## BaSrRuO$_{4}$ (I4mm, No. 107)
MACE-MPA-0 (machine-learned potential) results
elastic constant C$_{44}$: 38.99 GPa

## ordered Mg$_{0.6}$Zn$_{0.4}$O (R$\bar{3}$m, No. 166)
SevenNet-l3i5 (machine-learned potential) results
elastic constant C$_{44}$: 65.89 GPa

## SrBi$_{2}$O$_{6}$ (P$\bar{3}$1m, No. 162)
DFT (PBEsol) results
elastic constant C$_{44}$: 34.90 GPa
Poisson's ratio ν$_{H}$ in the Hill approximation: 0.304
polycrystalline longitudinal sound velocity: 4.276 km/s
polycrystalline shear wave velocity: 2.270 km/s
Debye temperature derived from elastic moduli: 300.0 K

## HfZrSiGeO$_{8}$ (I$\bar{4}$m2, No. 119)
SevenNet-l3i5+D3(BJ) (machine-learned potential) results
elastic constant C$_{44}$: 82.64 GPa
frequency of the highest optical mode at Γ in the computed cell: 938.4 1/cm
HfZrSi$_{2}$O$_{8}$–HfZrGe$_{2}$O$_{8}$ mixing energy (I$\bar{4}$m2 endmembers as reference): 6.272 meV atom⁻¹